Computed values

MgTa₂C (R3m); vdW-DF2; density of states within about 0.2 eV of the Fermi level 0.397 states/eV per atom; mean Fermi velocity 2.937 10⁵ m/s
Zr₂Al (I4/mcm), uniaxial strain ε = +3% along [100]; r²SCAN; lowest optical phonon at the zone centre (negative if imaginary) 86.91 cm⁻¹
YPdCu₄ (R3m); MACE-MPA-0 (machine-learned potential); elastic constant C44 41.84 GPa; Poisson's ratio (Hill average) 0.319; longitudinal speed of sound in a polycrystal 4.301 km/s; transverse speed of sound in a polycrystal 2.219 km/s; elastic Debye temperature 296.1 K
ZrSnO₄ (C2/c); r²SCAN; volume 11.5 Å³ per atom
SrAg₂Se₂ (P3̄m1); vdW-DF2; formation energy -0.94 eV per atom
CdZn₅O₆ (C222); PBEsol; computed smallest direct gap 0.331 eV
In₂Ga₂AsSbP₂ (Pm); HISS; computed smallest direct gap 1.055 eV
CaMgAgAuZn (C2221); PBEsol; volume 20.7 Å³ per atom
Ba₂AuO₃ (Immm); HSE06; volume 18.4 Å³ per atom
WPtAg (P4/nmm), under biaxial strain of +2.4% in the (001) plane, other dimensions fixed; EAM (force field) (remark: without LO-TO splitting); highest zone-center phonon 165 cm⁻¹
Cu2HgSnSe2Te2 (Fmm2), +0.5% uniaxial strain along [010]; r²SCAN; density of states within about 0.2 eV of the Fermi level 0.085 states/eV per atom; energy relative to the unstrained cell 0.123 meV/atom; uniaxial stress, positive in tension 0.268 GPa
Hg₄SeS₃ (Amm2); PBEsol; volume 27.6 Å³ per atom